| Compound | Symmetry | Method | Result |
|---|---|---|---|
| beryllium aluminum oxide (Be2Al6O11) | P-1 | r²SCAN | density 3.75 g/cm³; formation energy ΔEcp relative to the most competing phases 79 meV/atom; cohesive energy 6.35 eV/atom |
| AgAuO·H2O | P1 | r2SCAN+rVV10 | density 8.78 g/cm³; formation energy ΔEcp relative to the most competing phases 40 meV/atom; DOS at EF 0.07 per eV per atom |
| lithium niobium oxide (Li5NbO4) | Pmmn | r²SCAN | density 2.99 g/cm³; formation energy ΔEcp relative to the most competing phases 334 meV/atom; cohesive energy 4.47 eV/atom |
| NiCu6Sn | P4/nmm | r²SCAN | density 9.30 g/cm³; formation energy ΔEcp relative to the most competing phases 59 meV/atom; cohesive energy 3.90 eV/atom; DOS at EF 0.42 per eV per atom |
| copper palladium fluoride (CuPd2F6) | P2_1/c | r2SCAN+rVV10 | density 5.59 g/cm³; formation energy ΔEcp relative to the most competing phases 18 meV/atom; cohesive energy 3.59 eV/atom |
| sodium titanium niobium telluride (Na2Ti2NbTe5) | Pmm2 | r²SCAN | density 5.66 g/cm³; formation energy ΔEcp relative to the most competing phases 52 meV/atom; cohesive energy 3.77 eV/atom; DOS at EF 0.22 per eV per atom |
| tantalum gold germanide (Ta2Au2Ge) | P2_1/m | r²SCAN | density 16.08 g/cm³; formation energy ΔEcp relative to the most competing phases 50 meV/atom; cohesive energy 5.52 eV/atom; DOS at EF 0.39 per eV per atom |
| titanium ruthenium oxide (Ti3RuO8) | Immm | r²SCAN | density 4.91 g/cm³; formation energy ΔEcp relative to the most competing phases 46 meV/atom; cohesive energy 6.34 eV/atom; DOS at EF 0.05 per eV per atom |